Computed values

crystal; system; method; remark; mean Born effective charge of Zr along a [e]; mean Born effective charge of Zr along b [e]; mean Born effective charge of Zr along c [e]; mean Born effective charge of O along a [e]; mean Born effective charge of O along b [e]; mean Born effective charge of O along c [e]
perovskite BaZrO3 with 2 substitutional La_Ba and 1 V_Ba in 8 formula units; lowest arrangement found, stress-free, space group Pm, pseudocubic axes a ≤ b ≤ c; PBEsol on r2SCAN+rVV10 geometries; not checked against measurements; 6.01; 5.84; 6.01; -2.89; -2.87; -2.91
perovskite SrZrO3 with 2 substitutional La_Sr and 1 V_Sr in 8 formula units; lowest arrangement found, stress-free, space group Pm, pseudocubic axes a ≤ b ≤ c; PBEsol on r2SCAN+rVV10 geometries; not checked against measurements; 5.86; 5.84; 5.83; -2.80; -2.80; -2.81